First-principles data

At the DD-PBE0 on HSE06 geometries level, Tc on Ga's site in wurtzite GaN [P63mc] (charge +1, spin 1/2, about Cs symmetry, nucleus: Ga with 4 N at 1.94 to 1.98 Å, 3.26 Å from the atom with the most spin) (remark: the isotropic part lacks core polarization) shows an isotropic ⁶⁹Ga hyperfine coupling a of 49.1 MHz and an axial ⁶⁹Ga hyperfine coupling b (A∥ = a + 2b) of 4.52 MHz.
At the r²SCAN level, the gallium-germanium pair (Ga_Al–Ge_Al) in aluminum nitride (defect charge of -1) (remark: such values missed their lab check, which had only other elements) shows an initial-state Al 2p binding-energy shift from the perfect crystal (one atom 2.7 Å from the defect's centre, the lower in value of 2 sorts there) of -0.69 eV, an initial-state Al 2p binding-energy shift from the perfect crystal (one atom 2.7 Å from the defect's centre, the higher in value of 2 sorts there) of -0.31 eV, an initial-state Al 2p binding-energy shift from the perfect crystal (one atom 3.4 Å from the defect's centre) of -0.29 eV, an initial-state Al 2p binding-energy shift from the perfect crystal (one atom 3.5 Å from the defect's centre, the lower in value of 2 sorts there) of -0.66 eV, an initial-state Al 2p binding-energy shift from the perfect crystal (one atom 3.5 Å from the defect's centre, the higher in value of 2 sorts there) of -0.36 eV and an initial-state Al 2p binding-energy shift from the perfect crystal (one atom 4.1 Å from the defect's centre, the lower in value of 2 sorts there) of -0.64 eV.
At the HSE06 level, substitutional ruthenium on the zirconium site in m-zirconia (charge +1, spin 3/2, about C1 symmetry, nucleus: O with 1 Ru at 1.87 Å and 2 Zr at 2.15 to 2.23 Å, 1.87 Å from the atom with the most spin) shows a principal ¹⁷O hyperfine value (smallest in size) of 7.03 MHz, a principal ¹⁷O hyperfine value (middle in size) of -10.2 MHz, a principal ¹⁷O hyperfine value (largest in size) of -15.3 MHz and a core-polarization part of the isotropic ¹⁷O hyperfine coupling of 9.00 MHz.
At the harmonic transition-state theory on optB88-vdW//rev-vdW-DF2 level, MoF6(ads) → MoF5(ads) + F(ads) on Si-terminated tetragonal MoSi2(112), CH3-precovered at 6.5 nm⁻² (surface cell area 1.24 nm²) (remark: the same calculation in rev-vdW-DF2 missed its lab check on clean surfaces' barriers; the surface itself rearranges; the layer rearranges into a higher form than its reference, and a lower one may exist; the layer has a lower arrangement that the search missed; the saddle has no imaginary mode on a rigid slab; may include a further rebuilding of the surface; the saddle is mainly another motion than the bond's breaking; may be too fast, as any rise to the separated fragments isn't counted) shows a log10 of the forward rate constant in s⁻¹ (200 °C) of 6.9, a log10 of the forward rate constant in s⁻¹ (300 °C) of 7.8 and a log10 of the forward rate constant in s⁻¹ (400 °C) of 8.5.
According to rev-vdW-DF2, the sublimation 1/2 Al2(hmds)2(Me)2(NH2)2(s) → AlC7H23N2Si2(g) (molecular crystal, space group P21/c, 2 formula units per primitive cell, hypothetical packing copied from the Ga analogue) (remark: this method missed its lab check on differences between like compounds; this functional's sublimation energies depend on the pseudopotentials) has a static sublimation energy (no vibrations) of 188.5 kJ/mol and a sublimation enthalpy at 298 K of 180.8 kJ/mol.
At the r2SCAN-D4/SMD//B3LYP-D4 level, the aqueous cleavage of the W-O bond of WO2(OH)-OWO2OH (a cluster model of WO3) by NH2OH (by its O) (3 further explicit waters, etchant at 1 mol/L, an alternative to the lowest path found, a path on which the metal first binds the new group) (remark: this method missed its lab check; the metal has fewer neighbors than in many solids, so may react far more easily than its film; the metal may hold too few waters; ωB97M-V's barriers on metals are below measured ones; forms with a further bridge, which can be much lower, were left out) shows a Gibbs energy barrier at 25 °C (largest rise from the reactants or any minimum reached first) of 43.0 kJ/mol.
According to optB88-vdW//rev-vdW-DF2, CH2CHCH2 on the (101) face of Al/Cu-terminated θ-CuAl2 (remark: the same calculation in rev-vdW-DF2 missed its lab check; the surface itself rearranges) has a formation energy (against CH4(g) and H2(g)) of 2.60 eV.
At the r²SCAN level, sulfur hopping between interstitial positions in rhombohedral perovskite lanthanum aluminate (path: the lowest for long-range travel along one line, charge +2) (remark: rough, as the host's stress is far from linear; a rival form or path lies close; an unconfirmed saddle; not checked against measurements) shows a migration barrier at a hydrostatic volume change of -1.5% of 1.883 eV, a migration barrier at a hydrostatic volume change of +1.5% of 1.722 eV and a migration barrier at +2% biaxial strain in the (001) plane of 1.488 eV.
According to HSE06 on r2SCAN geometries, a Ga atom (bonded to 4 O at 1.83 to 1.92 Å) in amorphous In-Ga-Zn-O (In:Ga:Zn = 2:1:1) (non-defective cell, melt-quench realization 8) (remark: such values missed their lab check; a learned potential made the glass) has a quadrupole coupling C_Q of ⁷¹Ga of 17.1 MHz.
At the scalar-relativistic LDA level, an isolated Ta⁰–Hg⁰ atom pair (lowest-energy state found, with respect to the isolated atoms) (remark: not checked against measurements; lacks spin-orbit coupling, which matters here) shows an interaction energy (1.2 Å apart) of 126.7 eV, an interaction energy (1.3 Å apart) of 81.87 eV, an interaction energy (1.4 Å apart) of 53.40 eV, an interaction energy (1.5 Å apart) of 34.98 eV, an interaction energy (1.6 Å apart) of 22.89 eV and an interaction energy (1.8 Å apart) of 9.500 eV.
At the GGA-PBEsol level, the loosely packed step along the [1-100] direction on the (0001) facet of titanium [P6_3/mmc] (mean for Ti atoms coordinated by 10 atoms within 3.41 Å, non-reconstructed (1 1 -2 11) vicinal with terraces of width 8.0 Å, averaged over the alternating pair of single-height steps) shows an outward displacement from the bulk site (normal to the vicinal surface) of -0.15 Å, a mean change in its bond lengths from the bulk of -1.4 % and a centre of its occupied d states (relative to the Fermi level) of -1.15 eV.
According to r2SCAN+rVV10, a tetragonal P4mm PbTiO3(001) ferroelectric capacitor with Au(001) electrodes under short-circuit boundary conditions (film 16 cation planes thick, bottom/top terminal layers TiO2/PbO, fcc Au electrodes adopting the film's in-plane lattice parameter, abrupt, single-domain, polarization directed toward the upper interface, layer count begins at the interface the polarization points away from) (remark: not checked against measurements; the electrode is strained by up to 5.7%) has a density of states at the Fermi level in cation plane 13 of 0.0012 per eV per cation, a density of states at the Fermi level in cation plane 14 of 0.0054 per eV per cation, a density of states at the Fermi level in cation plane 15 of 0.021 per eV per cation and a density of states at the Fermi level in cation plane 16 of 0.14 per eV per cation.
According to r²SCAN, pentamolybdenum trisilicide [I4/mcm] (W5Si3-type, uniaxial tension along [100], other stress components relaxed) has a transverse strain (perpendicular to the load and to [010], at 15% tensile strain) of -3.2 %, a transverse strain (perpendicular to the load and to [010], at 17.5% tensile strain) of -3.6 %, a transverse strain (perpendicular to the load and to [010], at 20% tensile strain) of -4.0 % and a transverse strain (perpendicular to the load and to [010], at 22.5% tensile strain) of -4.3 %.
At the HSE06 level, interstitial O near the interfaces of Hf0.5Zr0.5O2 on an interfacial SiO2 layer on Si(001) (0.7 Å into the amorphous SiO2 from interface 2, the first interface of SiO2 with Hf0.5Zr0.5O2, bonded to 1 Hf + 2 Zr at charge 0, bonded to 1 Hf + 2 Si at charge -2) (remark: one site in one model; the defect moves or rebonds away from this site; its depth differs with its charge; this method missed its lab check) shows an effective correlation energy U (charge -1) of -3.05 eV.
At the r2SCAN+rVV10 level, monoclinic (P21/c) Hf0.5Zr0.5O2 with Ba on 3.12% of the cation sites and W on 3.12% of the cation sites (stress-free, one quasi-random Hf15Zr15BaWO64 cell) (remark: not checked against measurements) shows a mean optical permittivity of 4.84.
According to LAK on r2SCAN geometries, a Ga atom (bonded to 4 O; 3.56 Å from the defect) at an O vacancy (charge +2; the missing O was bonded to 1 In and 2 Ga; nearest metals Ga at 1.7 Å, Ga at 2.3 Å, In at 2.5 Å, Ga at 3.0 Å and Ga at 3.2 Å) in indium gallium oxide (amorphous, 1 In per 5 Ga) (remark: such values missed their lab check; a learned potential made the glass; the sign means little, as η is near 1) has a quadrupole coupling C_Q of ⁷¹Ga of 7.1 MHz.
At the HSE06 ΔSCF on r2SCAN geometries level, an O atom (neighbours In at 2.08 Å (which has 5 O), In at 2.23 Å (6 O), In at 2.24 Å (5 O), In at 2.28 Å (6 O)) in amorphous In-Zn oxide (In:Zn = 2:1) (defect-free, quenched sample 3) (remark: not checked against measurements; a learned potential made the glass) shows a core-level O 1s binding-energy shift (relative to its element's mean in the defect-free film) of 0.02 eV.
At the r2SCAN+rVV10 on rev-vdW-DF2 geometries level, an ordered monolayer of the carboxylic acid C9H18O2 (R-COOH → RCOO* + ½ H2, R = octyl) on unmodified iridium (111) (molecular coverage 4.49 nm⁻², 2 per periodic cell) (remark: not checked against measurements) shows a work function of the uncoated surface of 5.64 eV.
At the transition-state theory on HSE06-D3(BJ)//r2SCAN+rVV10 with a ωB97M-V cluster correction level, the etch step (*O)3Si(OH) + HF(g) + NH3(g) → (*O)2SiF(OH) + *OH + NH3(g) (HF breaking the Si-O back bond, with NH3 as the proton's relay) on α-quartz SiO2(10-10) with 7.6 vicinal silanols per nm² (1.31 nm² surface cell) (remark: r2SCAN+rVV10 missed its lab check on barriers; a higher saddle may lie on the way; a proton is already shared or passed in the adsorbed state; the products lie above the transition state) shows a log10 of the rate constant of crossing the barrier in s⁻¹ (from the adsorbed state, 25 °C) of -17.5, a log10 of the rate constant of crossing the barrier in s⁻¹ (from the adsorbed state, 250 °C) of -4.3 and a log10 of the rate constant of crossing the barrier in s⁻¹ (from the adsorbed state, 600 °C) of 2.7.
At the r²SCAN level, an O atom (neighbours In at 2.12 Å (which has 5 O), In at 2.15 Å (6 O), In at 2.21 Å (3 O); 3.06 Å from the defect) at an O vacancy with one H 2.1 Å away (charge -1; as H on metal; the missing O was bonded to 2 In and 2 Zn; the metals nearest to the vacant site are In at 1.4 Å, Zn at 2.2 Å, Zn at 2.6 Å, Zn at 2.7 Å and In at 2.7 Å) in amorphous In-Ga-Zn-O (In:Ga:Zn = 5:1:6) (remark: such values missed their lab check; a learned potential made the glass; the structure isn't a minimum in HSE06; it may ionize in a larger cell; metals trap two of the electrons, and in HSE06 such forms are almost never as stable as charge +1) shows a quadrupole coupling C_Q of ¹⁷O of 4.43 MHz and a field-gradient asymmetry η of 0.44.
At the r2SCAN with HSE06 band edges level, substitutional tantalum on the gallium site in luzonite Ga0.75Al0.25As [P-43m] (ordered phase of the alloy) (remark: a charge may not be stable) shows a highest stable charge of 2 e.
According to r²SCAN, an O atom (bonded to 2 Ga and 1 Zn; 2.87 Å from the defect) at an O vacancy with one H 2.6 Å away (charge -1; as H on metal; the missing O was bonded to 1 Ga and 3 Zn; the metals nearest to the vacant site are Ga at 1.5 Å, Zn at 1.7 Å, Zn at 1.8 Å, Zn at 3.0 Å and Ga at 3.3 Å) in amorphous In-Ga-Zn-O (In:Ga:Zn = 1:3:2) (remark: not checked against measurements; a learned potential made the glass; metals trap two of the electrons, and in HSE06 such forms are almost never as stable as charge +1; without the cell's charged background, about 0.2 eV higher per unit of positive charge; with the core hole its sign may differ) has an initial-state O 1s binding-energy shift (relative to its element's mean in the defect-free film) of 0.22 eV and an initial-state O 1s binding-energy shift (relative to the same atom without the defect) of 0.01 eV.
According to harmonic transition-state theory on rev-vdW-DF2, the reaction Rh(acac)(cod)* → Rh(cyclo[CCH2CH2CHCHCH2CH2CH])(acac)* + H* on Rh(211) precovered with 11.2 B per nm² (1.78 nm² cell, acac: acetylacetonate, cod: 1,5-cyclooctadiene) (remark: this method missed its lab check on clean surfaces' barriers; the surface itself rearranges; may be too fast, as any rise to the separated fragments isn't counted) has a log10 of the forward rate constant in s⁻¹ (200 °C) of 8.8, a log10 of the forward rate constant in s⁻¹ (300 °C) of 9.5 and a log10 of the forward rate constant in s⁻¹ (400 °C) of 10.1.
At the PBEsol (partly with r2SCAN force constants) + T-matrix and Boltzmann transport level, interstitial Na in C [Fd-3m] (charge -1, no free-carrier scattering, 1e20 defects/cm³) (remark: the same calculation in r2SCAN missed its lab check on dopants that give free carriers; from a small supercell, whose images affect the defect strongly) shows a lattice thermal conductivity at 300 K (with only the defect's force-constant change, as if it had no mass) of 537 W/(m K).